Calculated properties

| crystal | case | functional | remark | core-level O 1s binding-energy shift (relative to O bonded to Mo in gaseous MoO2Cl2) [eV] | final-state (screening) part of the O 1s shift (relative to O bonded to Mo in gaseous MoO2Cl2) [eV] |
|---|---|---|---|---|---|
| H-terminated Si(110) (one H per top-layer Si atom) | O atom (in ClMoO2; bonded to Mo; one of 2 alike) of the adsorbed product of the step Si-H* + MoO2Cl2 → Si-MoO2Cl* + HCl, coverage 0.80 × 10¹⁴ cm⁻² | r2SCAN ΔSCF on r2SCAN+rVV10 geometries | not checked against measurements; the product may have lower forms; less sure, as electrons probably drifted into a level that the hole pulls down | -3.04 | -2.28 |